Compound, Space group, Theory, Result
YFeNi4, F-43m, DFT-PBEsol, volume per atom 13.0 Å³ per atom
MgCd4S3Se2, R3m, DFT-r2SCAN, volume per atom 26.2 Å³ per atom
triclinic GaS₂, P1̄, rev-vdW-DF2, formation energy from the elements -0.56 eV atom⁻¹
orthorhombic CoHf₄Ni₃, Pmmm, DFT-PBEsol, crystallographic density Dx 12.89 g/cc; average nearest-neighbor distance ⟨dNN⟩ 2.698 Å; a-axis length 3.115 Å; unit cell dimension b 4.428 Å; cell parameter along the c axis 8.863 Å; average nearest-neighbor distance at the 8-coordinate Ni site 2.712 Å